Calculated properties

transition-state theory on CCSD(T)//PBE0-D3(BJ) run on gas-phase reaction Si(NEt2)(OMe)3 → SiH(OMe)3 + EtN=CHMe (remark: not checked against measurements) finished: log10 of the high-pressure-limit rate constant in s⁻¹ at 200 °C = -21.9, log10 of the high-pressure-limit rate constant in s⁻¹ at 300 °C = -15.8, log10 of the high-pressure-limit rate constant in s⁻¹ at 400 °C = -11.5
RPBE//r²SCAN+rVV10 run on crystalline SnO2 (P42/mnm), etch reaction SnO2(s) + 4 HCOOH(g) → Sn(HCOO)4(g) + 2 H2O(g) (remark: only r2SCAN+rVV10 has a lab check's verdict) finished: overall reaction energy per atom removed = -0.04 eV